Calculated properties

Q: What does r2SCAN with spin–orbit coupling give for Fe1 K2 O3 [C2/c]?
A: The Fe orbital magnetic moment (spin quantization axis along [0.60 0 1]) is 0.003 Bohr magnetons and the μ_orb of Fe (spins ∥ b) is 0.004 Bohr magnetons.

Task: estimate the r2SCAN with spin–orbit coupling result for Fe2 Pd5 Rh1 [Pbam].
Answer: μ_orb of Fe (spins ∥ b) 0.065 Bohr magnetons, μ_orb of Rh (spins ∥ b) 0.071 Bohr magnetons, mL(Fe) with spins along the a direction 0.066 Bohr magnetons and mL(Rh) with spins along the a direction 0.073 Bohr magnetons

Task: estimate the r2SCAN with spin–orbit coupling result for Pd3 Pt2 [I4/mmm].
Answer: orbital magnetic moment of platinum with spins along c 0.087 Bohr magnetons and mL(Pt) with spins along the a direction 0.135 Bohr magnetons

Q: What does r2SCAN with spin–orbit coupling give for Fe1 Ir3 [Pm-3m]?
A: The orbital magnetic moment of iron with spins along c is 0.107 Bohr magnetons and the mL(Fe) with spins along the a direction is 0.084 Bohr magnetons.

Task: estimate the r2SCAN with spin–orbit coupling result for Cr1 Cu1 Na1 S3 [P21/m].
Answer: Cu orbital magnetic moment (spin quantization axis along [1 0 0.79]) 0.018 Bohr magnetons, Cr orbital magnetic moment (spin quantization axis along [1 0 0.79]) -0.017 Bohr magnetons and μ_orb of Cr (spins ∥ b) -0.016 Bohr magnetons

Task: estimate the r2SCAN with spin–orbit coupling result for HfTi2 [P6/mmm].
Answer: orbital magnetic moment of titanium with spins along c -0.035 Bohr magnetons and mL(Ti) with spins along the a direction -0.026 Bohr magnetons

Q: What does r2SCAN with spin–orbit coupling give for Fe1 Ru1 Sc1 [Imma]?
A: The mL(Fe) with spins along the a direction is 0.054 Bohr magnetons, the mL(Ru) with spins along the a direction is 0.011 Bohr magnetons, the orbital magnetic moment of iron with spins along c is 0.051 Bohr magnetons and the orbital magnetic moment of ruthenium with spins along c is 0.022 Bohr magnetons.

Q: What does r2SCAN with spin–orbit coupling give for ordered Zr0.8Ti0.2Fe [P4/mmm]?
A: The orbital magnetic moment of titanium with spins along c is -0.022 Bohr magnetons and the mL(Ti) with spins along the a direction is -0.028 Bohr magnetons.

Task: estimate the r2SCAN with spin–orbit coupling result for Au2 Mn1 Zn1 [P4/mmm].
Answer: orbital magnetic moment of manganese with spins along c -0.016 Bohr magnetons and mL(Mn) with spins along the a direction 0.004 Bohr magnetons

Q: What does r2SCAN with spin–orbit coupling give for Ba1 Cl4 Mn1 [I41/amd]?
A: The orbital magnetic moment of manganese with spins along c is 0.004 Bohr magnetons and the mL(Mn) with spins along the a direction is 0.005 Bohr magnetons.

Q: What does r2SCAN with spin–orbit coupling give for TiVMnN [I4mm]?
A: The orbital magnetic moment of manganese with spins along c is 0.012 Bohr magnetons and the mL(Mn) with spins along the a direction is 0.007 Bohr magnetons.

Q: What does r2SCAN with spin–orbit coupling give for Gd1 In1 O4 Rb2 [P-3m1]?
A: The mL(Gd) with spins along the a direction is 0.016 Bohr magnetons and the Gd orbital magnetic moment (spin quantization axis along [0.08 0.15 1]) is 0.018 Bohr magnetons.

Task: estimate the r2SCAN with spin–orbit coupling result for Au2 Ti1 [I4/mmm].
Answer: orbital magnetic moment of titanium with spins along c 0.087 Bohr magnetons, orbital magnetic moment of gold with spins along c 0.002 Bohr magnetons and mL(Ti) with spins along the a direction 0.008 Bohr magnetons

Task: estimate the r2SCAN with spin–orbit coupling result for Y2ScNi9 [R-3m].
Answer: orbital magnetic moment of yttrium with spins along c -0.003 Bohr magnetons, orbital magnetic moment of scandium with spins along c -0.006 Bohr magnetons, mL(Y) with spins along the a direction -0.003 Bohr magnetons and mL(Sc) with spins along the a direction -0.005 Bohr magnetons

Q: What does r2SCAN with spin–orbit coupling give for Fe2 Ga5 Hf4 [P2/m]?
A: The Fe orbital magnetic moment (spin quantization axis along [1 0 0.08]) is 0.044 Bohr magnetons.

Task: estimate the r2SCAN with spin–orbit coupling result for Fe1 Ga1 Rh4 Zn2 [P4/mmm].
Answer: orbital magnetic moment of iron with spins along c 0.062 Bohr magnetons, orbital magnetic moment of rhodium with spins along c 0.014 Bohr magnetons, mL(Fe) with spins along the a direction 0.054 Bohr magnetons and mL(Rh) with spins along the a direction 0.016 Bohr magnetons